compound; case; theory; remark; core-level Al 2p3/2 binding-energy shift (relative to the substrate's own line) [eV]; initial-state part of the Al 2p3/2 shift (relative to the substrate's own line) [eV]; final-state (screening) part of the Al 2p3/2 shift (relative to the substrate's own line) [eV]
hydroxylated α-Al2O3(0001) substrate with 5.1 × 10¹⁴ terminal and 5.1 × 10¹⁴ bridging OH groups per cm²; "surface Al atom (bonded to 3 O, and to Cl of the adsorbate; 1.7 Å below the adsorbate-free surface's top heavy atom) beside reacted SiH2Cl2 (split into ClH3OSi (with OH from the slab, with no bond to the surface) and Cl (on Al)), coverage = 0.73/nm2"; r2SCAN ΔSCF on r2SCAN+rVV10 geometries; "its lab check passed, but had no case like this; other products may be lower"; 0.05; -0.16; 0.21